Computed values

Calculations on Cd on Hf's site in monoclinic HfO2 (space group P21/c) (net spin 0 μB at charge 0 and 1 μB at charge -1) with HSE06 (remark: a lower electronic state was found; one charge is never the lowest (negative U); one vibration describes it poorly; from an extrapolated curve; such barriers missed their lab check, and real ones can be far lower) yield a classical e⁻ capture barrier (CCD curve crossing, q_initial = 0) of 0.00 eV and a ΔEb for e⁻ capture (Marcus), initial charge state 0 of 0.06 eV.